Calculated properties

According to HSE (33% exact exchange) with PBEsol spin-orbit shift, 950 °C-grown ZnTe + 20% CdTe alloy (anion share 1, Li dopant at 10^18.9 atoms/cm³) has an acceptor level of 0.0457 eV.